Formula & Symmetry & Theory & Result \\
\hline
YBiO3 & Pnma, #62 & DFT-r2SCAN & rms displacement of Y along the a axis at 298 K 0.072 Å; rms vibrational amplitude of Y in the b direction at 298 K 0.069 Å; rms vibrational amplitude of yttrium in the c direction at 298 K 0.072 Å; rms displacement of Bi along the a axis at 298 K 0.075 Å; rms vibrational amplitude of Bi in the b direction at 298 K 0.090 Å; rms vibrational amplitude of bismuth in the c direction at 298 K 0.073 Å \\
Y4ZrN5 & I4/m, #87 & DFT-r2SCAN & rms vibrational amplitude of yttrium in the c direction at 298 K 0.054 Å; rms displacement of Y perpendicular to c at 298 K 0.056 Å; rms vibrational amplitude of zirconium in the c direction at 298 K 0.078 Å; rms displacement of Zr perpendicular to c at 298 K 0.057 Å; rms vibrational amplitude of nitrogen in the c direction at 298 K 0.072 Å; rms displacement of N perpendicular to c at 298 K 0.067 Å \\
La2MnO6 & C2/c & r2SCAN+U & rms displacement of O along the a axis at 298 K 0.111 Å; rms vibrational amplitude of O in the b direction at 298 K 0.109 Å; rms vibrational amplitude of oxygen in the c direction at 298 K 0.099 Å \\
SrZr4N6 & Cmcm & DFT-r2SCAN & rms displacement of N along the a axis at 298 K 0.067 Å; rms vibrational amplitude of N in the b direction at 298 K 0.068 Å; rms vibrational amplitude of nitrogen in the c direction at 298 K 0.069 Å \\